Calculated properties

| Compound | Space group | System | Functional | Remark | Result |
|---|---|---|---|---|---|
| beta-InSe | P63/mmc | Sc substituting for In, 1 in 16 | r2SCAN+D3(BJ) | - | lattice constant a 4.032 Å; lattice constant c 16.92 Å; mean distance from the doped site to its 4 nearest neighbours 2.661 Å; change in volume per atom -0.105 % |
| MoCo2Pt | - | (100)-oriented film, about 7 Å thick, with Ir for the outermost Co | PBEsol | - | density of states within about 0.2 eV of the Fermi level 1.132 states/eV per atom; spin polarisation near the Fermi level -16.81 %; largest spin moment on one atom 1.170 μB |
| TiAlN | No. 119 | zirconium at the titanium position (Zr_Ti), 1 in 10 | HSE06 | - | substitution energy -0.12 eV |
| (100)-oriented UCu2Ge2 surface | No. 139 | 6.0 Å film | BEEF-vdW | - | density of states within about 0.2 eV of the Fermi level 1.002 states/eV per atom; spin polarisation near the Fermi level 45.67 %; largest spin moment on one atom 2.814 μB |
| SO3 | No. 14 | antimony at the sulfur position (Sb_S), 12.5% Sb | rVV10 | - | net spin moment of the cell 1 μB; largest spin moment on one atom 0.465 μB |
| Al4In2PSb5 | Aem2 | - | PBEsol | - | formation energy -0.13 eV per atom |
| InGaSe2 | Pmma | Cd substituting for In, 1 in 8 | PBEsol+D3(BJ) | doubtful: it includes the strain energy of another functional's geometry | substitution energy 0.70 eV |
| beta-GaS | No. 194 | germanium at the sulfur position (Ge_S), 1 in 16 | LDA | doubtful: it includes the strain energy of another functional's geometry | substitution energy 3.31 eV |
| Fe2Co3Ge | No. 164 | - | PET-OMat-S (machine-learned potential) | without LO-TO splitting | highest zone-center phonon 257 cm⁻¹ |
| LaIrAl6 | P4/mmm | Ge substituting for Al (9-fold site), 1 in 24 | PBEsol | - | density of states within about 0.4 eV of the Fermi level 0.328 states/eV per atom |
| Ba4Ta2O9 | P63/m | Cd substituting for Ta, 1 in 4 | r2SCAN+D3(BJ) | - | net spin moment of the cell 3 μB; largest spin moment on one atom 0.611 μB |
| MgLaSn | No. 129 | neutral antisite magnesium on the tin sublattice (Mg_Sn), 24-atom cell | r2SCAN | - | mean outward shift of the defect site's first shell of neighbours -0.002 Å; largest shift of a host atom 0.050 Å |
| Sr2CaMoN4 | Pmn21 | neutral Sr vacancy, 32-atom cell | r2SCAN+rVV10 | - | net spin moment of the cell 2 μB; largest spin moment on one atom 0.403 μB |
| Cs4Cu2SbBi | No. 38 | magnesium at the copper position (Mg_Cu), 1 in 8 | r2SCAN | - | lattice constant a 6.887 Å; lattice constant b 11.88 Å; lattice constant c 8.194 Å; mean distance from the doped site to its 2 nearest neighbours 2.755 Å; change in volume per atom 0.735 % |
| In2Al5Sb7 | I-4m2 | neutral Al vacancy (site 3 of 3), 28-atom cell, from the pure elements | MACE-MPA-0 (machine-learned potential) | - | formation energy 1.70 eV |
| Rb2SrSn2S4 | No. 12 | - | PBEsol | - | electron effective mass 0.39 electron masses |